DFT results

MgZnInAl3O8 (Cm) by MACE-MPA-0 (machine-learned potential) -> transverse speed of sound in a polycrystal 3.919 km/s, elastic Debye temperature 591.8 K
Janus SnSSe (P3m1, No. 156), 2D form, 1 layer by HSE06@PBE (remark: doubtful) -> electron affinity 5.17 eV
InSc5N5Sb (P3m1, No. 156), point defect Zn(Sc) (site 5 of 5), 1 in 15 by r2SCAN+SOC -> density of states within about 0.4 eV of the Fermi level 0.146 states/eV per atom
ordered W0.5Mo0.5SSe (P3m1, No. 156), point defect In(Mo), 1 in 4 by PBE (remark: doubtful: the moment doesn't fit the electron count, so bands are partly filled on this k-mesh) -> net spin moment of the cell 1.159 μB, largest spin moment on one atom 0.163 μB
chalcopyrite ZnGeAs2 by PET-OMAD-S (machine-learned potential) -> highest zone-centre vibration of the computed cell 266.1 cm⁻¹
CuAu-ordered InGaP2 (P-4m2) by RPBE -> energy of mixing from InP and GaP in the F-43m structure 21.22 meV/atom
AlIn3GaP3As2 (Pm) by LDA (remark: doubtful: it includes the strain energy of another functional's geometry) -> formation energy -0.27 eV per atom
ZrTaC2(10-10) surface (R-3m, No. 166), 3.7 Å film by PBE -> density of states within about 0.2 eV of the Fermi level 0.356 states/eV per atom
Al2GaPAs2(100) surface (Imm2, No. 44), 4.0 Å film by PBEsol -> theoretical smallest direct gap 1.900 eV
Bi4SeS3I4 (Pm, No. 6) by PET-MAD-S 1.6 (machine-learned potential) -> formation energy -0.58 eV per atom
TaN(10-10) surface (P63/mmc, No. 194), 7.5 Å film by vdW-DF-C09 -> work function 4.07 eV [measured: TaN (phase not stated): work function = 4.3 eV (film, approximate, gate metal)]
4H-Cu(0001) surface (P63/mmc, No. 194), 6.2 Å film by PBEsol (remark: doubtful) -> mean distance to the nearest neighbour 2.502 Å, shortest distance between two atoms 2.502 Å
ordered Zr0.75Ti0.25Se2 (Pmm2, No. 25), 2D form, 2 layers by r2SCAN+D3(BJ) -> cleavage energy 0.35 J/m²
Mo6InAs (Pm-3, No. 200), neutral point defect V(In), 32-atom cell, from the pure elements by PBE -> formation energy 1.33 eV
cotunnite-type BaH2(010) surface, 10.3 Å film by PBE -> electron affinity 0.97 eV
rhombohedral LaGaO3(11-20) surface, 11.1 Å film by MACE-MPA-0 (machine-learned potential) -> surface energy 0.96 J/m²